Calculated properties

With r2SCAN, we obtain for U₄PdPt₃Au₁₆ (P-43m, No. 215) (remark: doubtful: it includes the strain energy of another functional's geometry) a ΔH_mix relative to UPdAu₄ (F-43m) and UPtAu₄ (F-43m) of -57.42 meV/atom.